Q: What does r2SCAN give for Na4ScO2F3 (space group P63mc)?
A: The ΔE_f is -3.00 eV per atom.

Q: What does r2SCAN give for Li3CuInSn2 (space group R3m)?
A: The ΔE_f is -0.23 eV per atom.

Q: What does r2SCAN+rVV10 give for KRuO3 (space group R-3)?
A: The ΔE_f is -1.37 eV per atom.

Q: What does r2SCAN+rVV10 give for diiodine tetroxide (space group P2_1/c)?
A: The ΔE_f is -0.22 eV per atom.

Q: What does r2SCAN give for Y4NiB2C3 (space group P4/nmm) (spin polarization neglected)?
A: The ΔE_f is -0.51 eV per atom.

Task: estimate the r2SCAN result for AgCu3Co4O12 (space group Im-3).
Answer: ΔE_f -0.87 eV per atom

Task: estimate the r2SCAN result for URhC2 (space group Pmmn) (no spin).
Answer: ΔE_f -0.11 eV per atom

Task: estimate the r2SCAN result for Li5Ca3C6N3(CN2) (space group Cm).
Answer: ΔE_f -0.58 eV per atom

Q: What does r2SCAN give for ScVAl4 (space group F-43m) (spin polarization neglected)?
A: The ΔE_f is -0.29 eV per atom.

Task: estimate the r2SCAN result for CsAu3Se2 (space group P-3m1).
Answer: ΔE_f -0.54 eV per atom

Q: What does r2SCAN give for La2SnS5 (space group Pbam)?
A: The ΔE_f is -1.78 eV per atom.

Task: estimate the r2SCAN result for Fe2CrSe4 (space group P-1).
Answer: ΔE_f -0.48 eV per atom